Simulation summary

1. Al8 Au1(001) surface (I4/mmm), t_film = 4.0 Å: PBEsol density of states within about 0.2 eV of the Fermi energy 0.491 states/eV per atom
2. thortveitite-type yttrium disilicate, Ge(O) (site 1 of 3), 1 of 21 replaced: HSE06 lattice parameter a 6.998 Å, unit-cell parameter b 8.802 Å, c lattice constant 4.903 Å, average distance from the impurity site to the 2 nearest atoms 2.668 Å, change in cell volume per atom 2.921 %
3. Bi1 Ca1 Cl1 O2(010) surface (P21/m), t_film = 6.1 Å: HSE06 computed band-gap energy 4.35 eV
4. O12 Re1 Sc6(11-20) surface (R-3), t_film = 9.2 Å: PBEsol magnetization M 0.05 Bohr magnetons per atom